First-principles data

[r²SCAN+rVV10] Ta2Si (101) grown on TiGe2 (111): work of separation = 3.71 J/m², shortest distance across = 2.43 Å, contact potential = -0.379 eV
[r²SCAN+rVV10 with HSE06 band edges] CdTe (110)/HfSiO4 (101) heterojunction: valence offset (film less substrate) = 2.23 eV, conduction offset (film less substrate) = -3.77 eV
[r²SCAN+rVV10] Ni (110) grown on CrO2 (110), lattice match 2: work of separation = 2.75 J/m², shortest distance across = 1.85 Å, contact potential = -1.73 eV
[r²SCAN+rVV10] SiGe (110) grown on InGaN2 (100) [wurtzite (11-20)]: work of separation = 2.17 J/m², shortest distance across = 1.72 Å, interface dipole = 0.931 eV
[r²SCAN+rVV10 with HSE06 band edges] Co(0001) on Ga2O3(100) (β-gallia structure): electron barrier = 0.617 eV
[r²SCAN+rVV10] ordered AlSb0.5As0.5 in I-42d, (110) surface: ionization potential = 5.35 eV
[r²SCAN+rVV10] NiTe2 (0001) grown on Cu (111): work of separation = 1.63 J/m², shortest distance across = 2.49 Å, contact potential = -0.245 eV
[r²SCAN+rVV10 with HSE06 band edges] GaAs (110)/YScO3 (001) heterojunction: valence offset (film less substrate) = 2.65 eV, conduction offset (film less substrate) = -2.34 eV
[r²SCAN+rVV10 with HSE06 band edges] P6/mmm TiB2(0001) on Pmn21 Cu2MgSiS4(010), fit 2 (remark: this method failed a lab check: a barrier's change between two metals on one substrate): electron barrier = 1.58 eV, hole barrier = 1.52 eV
[r²SCAN+rVV10] vertical MgAl2Se4/MoSeS heterostructure of monolayers: binding energy = 14.3 meV/Å², spacing = 3.41 Å, interface dipole = -0.124 eV
[DFT (r2SCAN)] NiGa on GaP(110): interface energy = 1.10 J/m²
[r²SCAN+rVV10] Fm-3m MgO(100) on R3m GeTe(11-20): work of separation = 0.364 J/m², shortest distance across = 3.21 Å, interface dipole = -0.0602 eV
[r²SCAN+rVV10] BaGeO3 (001) grown on InGaN2 (110) [wurtzite (10-10)]: work of separation = 1.47 J/m², shortest distance across = 1.98 Å, interface dipole = -1.79 eV
[DFT (r2SCAN)] film of W on a-ZrO2 (remark: a learned potential made the glass): work function of the parted electrode = 4.29 eV, unrelaxed work of separation = 3.15 J/m²
[r²SCAN+rVV10] MgF2 (110) grown on AlSb (110): work of separation = 0.365 J/m², shortest distance across = 1.89 Å, interface dipole = -0.542 eV
[r²SCAN+rVV10 with HSE06 band edges] film of HfB2 (0001) on BaNiO3 (10-10) (remark: this method failed a lab check: a barrier's change between two metals on one substrate): electron barrier = 0.507 eV, hole barrier = 2.69 eV